First-principles data

ordered YSc0.5In0.5N2 [No. 5] was studied in vdW-DF3-opt1 (remark: doubtful: it includes the strain energy of another functional's geometry), where its ΔE vs. Pmmm order equals -15.73 meV per atom.